the reaction Co(CH3CH(CH2)NC(CH3)NCH(CH3)CH3)(iPr-amd)* → Co(iPr-amd)* + CH3CH(CH2)NC(CH3)NCH(CH3)CH3* on Al/Co-terminated CoAl(110), iPr-amd: N,N'-diisopropylacetamidinate by optB88-vdW//rev-vdW-DF2 (remark: the same calculation in rev-vdW-DF2 missed its lab check; the program warned about an electronic state) -> activation energy (Ea) relative to the adsorbed reactant state 1.02 eV
TiC (space group #225), Si atom occupying a Ti lattice site, chemical potentials bounded by the elemental phases or spontaneous vacancy formation, competing compounds not considered by RPBE on r2SCAN geometries (remark: not checked against measurements) -> defect formation energy of dissolved Si, Ti-rich chemical potentials, bulk Si reference 2.93 eV, defect formation energy of dissolved Si, C-rich chemical potentials, bulk Si reference 2.43 eV
N2H4 on NH-precovered Mo(110) (12.5 NH/nm²), 1.12 nm² of surface per periodic cell by rev-vdW-DF2 -> adsorbate net charge from Bader charge analysis 0.02 e, adsorption-induced work function change 0.06 eV, ω_max of the adsorbate (harmonic) 3359 1/cm
decomposition of adsorbed CH3N(C)CH2CCH to adsorbed CH3N(C)CH2C and adsorbed CH on the Ni(111) surface by RPBE//rev-vdW-DF2 -> activation energy (Ea) relative to the adsorbed reactant state 1.22 eV
intermediate of the gas-phase ligand exchange IrCp(CO)2 + AlH3 → IrH(CO)2 + AlH2Cp, on the singlet surface, new bonds made with the old ones still present by PW6B95-D3(BJ)//ωB97X-D3(BJ) (remark: not checked against measurements) -> ΔH_298 with respect to the isolated reactants -62.4 kJ/mol
platinum ad-atom on a free-standing InSe sheet one layer thick by HSE06 hybrid DFT (remark: such values missed their lab check) -> transition level ε(+/0) measured from the VBM 0.13 eV, transition level ε(+/0) measured down from the CBM 2.14 eV, ε(+1/0) − E_vac -6.30 eV, transition level ε(0/-) measured from the VBM 2.39 eV, transition level ε(0/-) measured down from the CBM -0.12 eV, ε(0/-1) − E_vac -4.05 eV
Si(111) with a full layer of H, one on each top Si atom, etch step (*Si)2SiCl2 + HCl(g) → (*Si)SiCl3 + *SiH (HCl breaking the Si-Si back bond; once the site has reacted with 1 HCl), simulation cell with a 1.15 nm² cross-section parallel to the surface by transition-state theory on ωB97M-V//r2SCAN+rVV10 with a CCSD(T) cluster correction (remark: r2SCAN+rVV10 missed its lab check on barriers) -> log10 of the reaction rate per free site (s⁻¹) from the gas at 1 Torr and 25 °C -28.3, log10 of the reaction rate per free site (s⁻¹) from the gas at 1 Torr and 250 °C -15.0, log10 of the reaction rate per free site (s⁻¹) from the gas at 1 Torr and 600 °C -7.7, log10(k/s⁻¹) from the adsorbed state at 25 °C -21.8, log10(k/s⁻¹) from the adsorbed state at 250 °C -7.4
aqueous-phase Si–N bond breaking by HF in silicon nitride modeled by the Si(NH2)F2-NHSiH3 cluster, 3 extra explicit H2O, [etchant] = 1 M, associative pathway by DLPNO-CCSD(T)/CBS//B3LYP-D4 plus ωB97M-V/SMD solvation (remark: this method missed its lab check) -> ΔGRC relative to isolated reactants (T = 25 °C) 30.0 kJ/mol, first transition-state Gibbs energy referenced to infinitely separated reactants (silicon–fluorine bond formation and 4 hydrogen transfers, 25 °C) 47.7 kJ/mol, G_rel of the 1st intermediate (adduct, T = 25 °C, referenced to separated reactants) -47.0 kJ/mol, Gibbs free energy of TS2 (Si–O bond formation) relative to the separated reactants at 25 °C -17.7 kJ/mol, relative free energy at 25 °C of the adduct formed as the second intermediate, with the sum of the isolated reactants set to zero -28.0 kJ/mol, G(TS3, 3 H transfers) − ΣG(isolated reactants) at 25 °C -0.1 kJ/mol
extra In atom in OSG (SiCOH) with a CH3:Si ratio of 1:3, charge: +1, configurational average over supercells by r2SCAN meta-GGA (remark: not checked against measurements; the glass is a bond-switching model) -> overall barrier to travel 10 Å from the most stable position 0.57 eV
amorphous HfO2 film surface with an areal OH density of 6.7/nm², (cyclopentadienyl)tris(dimethylamido)hafnium adsorbed on a full inhibitor layer of pivalic acid (bound by tBuCOOH + OH* → C5H9O2* + H2O; 3.3 per nm²), in-plane cell area 1.19 nm², pressure of the gas 10 Pa by transition-state theory on optB88-vdW//r2SCAN+rVV10 (remark: not checked against measurements; one patch of a glass that a learned potential made; with estimated vibrations) -> log₁₀ of the equilibrium fractional surface coverage of the undissociated molecule at 250 °C, reactions excluded -7.1
the reaction BH2* → BH* + H* on Ru(10-11) by harmonic transition-state theory on optB88-vdW//rev-vdW-DF2 (remark: the same calculation in rev-vdW-DF2 missed its lab check on barriers) -> log10 k_fwd (s⁻¹) at 200 °C 12.5, log10 k_fwd (s⁻¹) at 300 °C 12.6, log10 k_fwd (s⁻¹) at 400 °C 12.7, log10 of the reverse reaction rate per site in s⁻¹ at unit coverages and 300 °C 8.9
α-AlF3, Mo in an interstitial position by HSE06 hybrid DFT -> nearest-neighbour distance dNN of Mo (neighbour: F), charge +4 1.95 Å, nearest-neighbour distance dNN of Mo (neighbour: F), charge +3 2.04 Å, nearest-neighbour distance dNN of Mo (neighbour: F), charge +2 2.05 Å, nearest-neighbour distance dNN of Mo (neighbour: F), charge +1 2.11 Å, nearest-neighbour distance dNN of Mo (neighbour: F), charge 0 2.03 Å, nearest-neighbour distance dNN of Mo (neighbour: F), charge -1 2.08 Å
(111)-oriented germanium in which every top surface atom carries one H atom, etch step (*Ge)2GeF2 + HF(g) → (*Ge)GeF3 + *GeH (HF breaking the Ge-Ge back bond; once the site has reacted with 1 HF), computational cell spanning 1.25 nm² in the surface plane by r2SCAN+rVV10 -> Ge-F distance at the transition state (a bond that the reaction forms) 1.97 Å, Ge-H distance at the transition state (a bond that the reaction forms) 1.78 Å, scissile F–H bond length in the transition structure 1.20 Å, TS bond distance of the Ge–Ge bond cleaved in the reaction 2.96 Å, transition-state imaginary frequency ν‡ (lower limit) 845 1/cm
CH3NH* decomposition to CH3* + NH* on an Si-terminated PtSi(011) slab with axes labelled so that b < a < c by RPBE//rev-vdW-DF2 (remark: not checked against measurements; the surface itself rearranges) -> reaction energy E_rxn, non-interacting separate adsorbates 0.00 eV
amorphous InGaZnO4, O atom (bonded to 3 In and 1 Ga; 3.31 Å from the defect) at interstitial H (charge -1; as a hydroxyl; nearest metals Zn at 2.1 Å, Ga at 2.4 Å, In at 2.5 Å, Zn at 2.6 Å and Zn at 2.7 Å) by r2SCAN meta-GGA (remark: not checked against measurements; a learned potential made the glass; metals trap two of the electrons, and in HSE06 such forms are almost never as stable as charge +1; includes a lasting rearrangement of the glass; without the cell's charged background, about 0.2 eV higher per unit of positive charge; with the core hole its sign may differ) -> O 1s binding energy shift without final-state effects, relative to the O average in the defect-free film 0.25 eV, initial-state ΔBE(O 1s) vs. the same atom without the defect 0.18 eV
fcc Rh with a Σ19 (331)[1-10] symmetric tilt grain boundary by DFT (PBEsol) (remark: the same calculation in r2SCAN missed its lab check) -> γGB 1.444 J/m²
monoclinic ZrO2, Ru atom occupying a Zr lattice site, N↑ − N↓ equivalent to 1 μB at q = -3 and 0 μB at q = -4, higher-lying local minimum at q = -3 by HISS (remark: one charge is never the lowest (negative U); a lower electronic state was found; the host also self-traps holes; such values missed their lab check) -> vertical luminescence energy for valence-band hole capture, initial defect charge -4 3.70 eV
one Sc atom on free-standing monolayer h-BN with a divacancy by r2SCAN+rVV10 (remark: not checked against measurements; leaving the opening costs more) -> Eb for penetration through the sheet, from the landing site 0.91 eV
MeNH2 adsorbed on amorphous SiO2 with 4.1 OH per nm², coverage 0.69 × 10¹⁴ cm⁻², molecular state by r2SCAN+rVV10 (remark: one small patch, and a learned potential made the glass; the surface is metastable, as it has a lower form) -> d_min(H···N) for O-H···N hydrogen bonds donated by the surface 1.47 Å, largest change in C–N bond distance upon adsorption 0.010 Å, largest change in C–H bond distance upon adsorption -0.006 Å, largest change in N–H bond distance upon adsorption 0.006 Å
the aqueous cleavage of the Zn-O bond of Zn(OH)(H2O)2-OGa(OH)2(H2O) (a cluster model of an oxide of In, Ga, Zn or Sn, such as IGZO or ITO) by HF2⁻, 3 further explicit waters, etchant at 1 mol/L, a path on which the metal first binds the new group by B3LYP-D4/C-PCM (remark: this method missed its lab check; the metal has fewer neighbors than in many solids, so may react far more easily than its film; the metal may hold too few waters; ωB97M-V's barriers on metals are below measured ones; forms with a further bridge, which can be much lower, were left out) -> Gibbs energy change at 25 °C on going from the structure at the foot of the ωB97M-V barrier to the one at its top 21.9 kJ/mol
alpha-Al2O3 (space group R-3c), Cl on O's site, charge +1, no free-carrier scattering, averaged over directions by HSE06 (partly with r2SCAN force constants) + T-matrix and Boltzmann transport (remark: the same calculation in r2SCAN missed its lab check on dopants that give free carriers; the defect's scattering is probably a little low) -> κL at room temperature with 1 × 10¹⁷ defects/cm³ 37.3 W m-1 K-1, phonon thermal conductivity at room temperature and a defect density of 1 × 10¹⁸ cm⁻³ 37.3 W m-1 K-1, κ_lat(300 K) at a defect concentration of 1×10¹⁹ cm⁻³ 36.7 W m-1 K-1, lattice thermal conductivity (LTC) with 1 × 10^20 defects/cm^3 at room temperature 32.2 W m-1 K-1, κph (T = 300 K, n_def = 1 × 10²¹ cm⁻³) 20.3 W m-1 K-1
InAs, H atom occupying an As lattice site, charge state +2, H relaxed off-center, resembling an interstitial–vacancy pair, free-carrier scattering neglected by r2SCAN + T-matrix and Boltzmann transport (remark: this method missed its lab check on dopants that give free carriers; the defect's scattering is probably a little low; the host's gap nearly or wholly closes in this functional) -> number density of defects degrading the 300 K lattice thermal conductivity by 10% 1.9e+18 cm⁻³, number density of defects degrading the 300 K lattice thermal conductivity by 50% 3.5e+19 cm⁻³
amorphous MoO3 with 4.1 OH/nm² (model of the native oxide on Mo), reaction O-H* + Mo(cht)(CO)3 → O-Mo(CO)3(cht·H)* (Mo(cht)(CO)3 = tricarbonyl(cycloheptatriene)molybdenum), cell footprint 1.46 nm² by rev-vdW-DF2//r2SCAN+rVV10 (remark: not checked against measurements; one patch of a glass that a learned potential made) -> reaction energy from the separated reactants to the adsorbed products, with the surface annealed -1.02 eV
ionization of C4H3O4⁻ to its conjugate base C4H2O4²⁻ and H⁺ in aqueous solution, ligand, in any protonation state: maleate by DLPNO-CCSD(T)/CBS//B3LYP-D4 plus ωB97M-V/SMD solvation with no outer waters and a literature proton hydration energy (remark: the same calculation in ωB97M-V/SMD missed its lab check; the method's mean absolute error on like measurements is 3.2 log units) -> pK_a at 25 °C 8.8